Crystal; Symmetry; Case; Theory; Remark; Result; lab value
rhombohedral Y2ZnPt3; R-3m; lattice fixed to that of Y2ZnNi3; PET-OMat-S (machine-learned potential); -; frequency of the lowest Γ-point optical mode (negative values denote imaginary frequencies) 46.45 1/cm; -
rhombohedral MgCd4S2Te3; R3m; -; HSE06; -; computed bandgap energy 1.0 eV; -
orthorhombic In3GaSb4; Pmm2; -; r2SCAN+D4; -; volume per atom 33 Å^3/atom; -
monoclinic SrW2O6; C2/m; -1.5% biaxial strain parallel to (001), zero out-of-plane strain; HSE06; doubtful: two programs disagree under PBEsol; strain energy per atom 7.096 meV/atom; -
monoclinic Be2ZnSe3; Cc; +3.6% (001) biaxial strain; r2SCAN; -; static dielectric constant ε_0 9; -
rhombohedral Ge2S3; R-3; uniaxially strained by -1% along [0001]; rVV10; -; "strain energy per atom 0.168 meV/atom; stress along the uniaxial loading direction (positive for tension) -0.247 GPa"; -
orthorhombic LaCoSi2; Cmcm; -; AM05+SOC; -; "DOS within ~0.2 eV of E_F 0.608 states/eV per atom; largest atomic spin magnetic moment 0.398 μB; maximum magnitude of the site-projected orbital moment 0.023 μB"; -
tetragonal Co2FePd5; I4/mmm; -; PBEsol; -; volume per atom 13 Å^3/atom; -
MgTe; F-43m; -; HSE06; without LO-TO splitting; maximum zone-center phonon frequency (no LO-TO splitting) 238 1/cm; MgTe (phase not stated): zone-centre TO phonon = 235 cm⁻¹ (300 K, Raman spectroscopy)
tetragonal SrCuO2; -; -; PBEsol+DMFT; -; "largest paramagnetic-state d-shell local moment at long times 0.167 μB; largest instantaneous d-shell moment m_inst 0.751 μB; QP mass enhancement 1.609"; -
tetragonal Zr4RuRh; P4/mmm; -; SevenNet-0 (machine-learned potential); -; ΔH_f -0.5 eV atom⁻¹; -
hexagonal barium disilicide; P6/mmm; -1% (11-20) biaxial strain; LDA; -; "DOS within ~0.2 eV of E_F 0.604 states/eV per atom; average Fermi velocity 5.487 10⁵ m/s"; -